Calculated properties

| compound | case | functional | remark | log10 of the forward rate constant (s⁻¹) at 25 °C, starting from the adsorbed reactant | log10 of the forward rate constant (s⁻¹) at 250 °C, starting from the adsorbed reactant | log10 of the forward rate constant (s⁻¹) at 600 °C, starting from the adsorbed reactant |
|---|---|---|---|---|---|---|
| hydroxylated α-quartz SiO2(0001) (9.7 geminal silanols/nm²) | etch step (*O)2SiF2 + HF(g) + MeOH(g) → (*O)SiF3 + *OH + CH3OH(g) (HF breaking the Si-O back bond, with MeOH as the proton's relay), periodic slab with a lateral area of 1.44 nm² | transition-state theory on HSE06-D3(BJ)//r²SCAN+rVV10 with a ωB97M-V cluster correction | r2SCAN+rVV10 missed its lab check on barriers; a higher saddle may lie on the way; a lower path may exist; this method's largest rise lies between other states | -17.1 | -4.9 | 1.6 |
| amorphous Si3N4 surface terminated with 4.3 NH2 and 4.3 NH per nm² | etch step (*N)3SiF + HCl(g) → (*N)2SiClF + *NH (HCl breaking the Si-N back bond), cleavage of the 1.74 Å bond of the Si initially coordinated by F at 1.61 Å and N at 1.74, 1.74 and 1.75 Å, cell area 1.16 nm² | transition-state theory on HSE06-D3(BJ)//r²SCAN+rVV10 with a CCSD(T) cluster correction | r2SCAN+rVV10 missed its lab check on barriers; a higher saddle may lie on the way; a proton is already shared or passed in the adsorbed state; its edge-sharing tetrahedra may be unusually reactive; one patch of a glass that a learned potential made; one site of one small amorphous model; the saddle covers only a later part of the step; the surface is metastable, as it has a lower form | -27.5 | -10.2 | -1.0 |